First-principles data

TlYTe2 (#160), element: Tl by r²SCAN+rVV10, harmonic => lowest ω_opt(Γ) (r2SCAN+vdW, negative if imaginary) 46 cm-1, ω_max(Γ) (r2SCAN, no LO-TO splitting) 178 cm-1, DFT (r2SCAN) frequency of the lowest-lying period-doubling lattice mode (imaginary taken as negative) 29 cm-1, frequency of the leading phonon instability in r²SCAN (negative, 0 if no mode is unstable) 0 cm-1, highest frequency in the r²SCAN phonon dispersion 198 cm-1, avg. phonon freq. (DFT, r2SCAN) 89 cm-1
TlAcTe2 (#160), element: Tl by r²SCAN+rVV10, harmonic => lowest ω_opt(Γ) (r2SCAN+vdW, negative if imaginary) 39 cm-1, ω_max(Γ) (r2SCAN, no LO-TO splitting) 113 cm-1, DFT (r2SCAN) frequency of the lowest-lying period-doubling lattice mode (imaginary taken as negative) 22 cm-1, frequency of the leading phonon instability in r²SCAN (negative, 0 if no mode is unstable) 0 cm-1, highest frequency in the r²SCAN phonon dispersion 139 cm-1, avg. phonon freq. (DFT, r2SCAN) 71 cm-1